We ran optB88-vdW//r²SCAN+rVV10 on the reaction Mo(cht)(CO)3 → Mo(cht)(CO)2* + CO* (Mo(cht)(CO)3 = tricarbonyl(cycloheptatriene)molybdenum) at a full inhibitor layer of acetic acid (bound by AcOH → C2H3O2* + ½ H2; 7.4 per nm²), less one molecule per cell, on bare W(110) surface (lateral cell area: 1.48 nm²) (remark: not checked against measurements) and found that its reaction energy with the products still adsorbed, referenced to the separated reactants is -0.53 eV.
We ran PBE0-D3(BJ)//ωB97X-D3(BJ) on the gas-phase dissociation PMe2(NHMe) → PMe(NHMe) + CH3 (remark: not checked against measurements) and found that its BDE at 0 K is 2.84 eV.
We ran HISS on near-interface H interstitial in Si$_{4}$O$_{5}$N$_{2}$/Si(001) (0.9 Å into the Si from interface 1, bonded to 1 N at charge +1, bonded to 1 Si at charge -1, Fermi level at the VBM of Si, against H2 molecules) (remark: one site in one model; a lower state of another sort isn't counted; not checked against measurements) and found that its defect formation energy in charge state 0 is 1.57 eV.
When one Al atom on free-standing monolayer 1H-MoSe2 with a vacancy of one Mo and three of its Se neighbours (cut from the upper face) (where it lands from above, in a periodic sheet of 77 atoms) is calculated with r²SCAN+rVV10, the HOMO energy referenced to vacuum at the atom-bearing face is -5.25 eV and the LUMO energy relative to the vacuum level on the atom's side is -4.86 eV.
We ran DFT-HSE06 on K on Si's site in 3C-SiC (F-43m) and found that its zero-phonon line energy E$_{ZPL}$ for capture of a hole by the defect with charge 0 is 1.38 eV, its d$_{FC}$ (hole capture, initial charge state 0) is 0.17 eV, its emission maximum assuming radiative hole capture by a center of charge 0 is 1.21 eV and its emission FWHM at 300 K for hole capture in charge state 0 is 0.22 eV.
We ran rev-vdW-DF2 on isolated hydrogen adatom on an unsupported 2H-MoS$_{2}$ monolayer (remark: such values missed their lab check) and found that its ε(0/+) − E$_{v}$ is 0.99 eV, its E$_{c}$ − ε(0/+) is 0.74 eV, its (+1/0) charge transition level relative to the vacuum level is -5.17 eV, its ε(−/0) − E$_{v}$ is 1.64 eV, its E$_{c}$ − ε(−/0) is 0.08 eV and its (0/-1) charge transition level relative to the vacuum level is -4.52 eV.
We ran rev-vdW-DF2 on a cluster of 6 Co atoms on the bare MgO(100) surface (adsorbed without reacting with the surface) (remark: the same calculation in r2SCAN+rVV10 missed its lab check; the flat form isn't level) and found that its energy of the heaped or upright form less the flat-lying form is -1.26 eV.
When gaseous Sn(acac)2⁺ (doublet, cation of: bis(acetylacetonato)tin) is calculated with ωB97X-D3(BJ), the net Hirshfeld charge on the Sn atom is 0.74 e, the Hirshfeld charge on each acetylacetonato ligand is 0.13 e, the Hirshfeld spin population on the Sn atom is 0.63 and the Hirshfeld spin population on each acetylacetonato ligand is 0.18.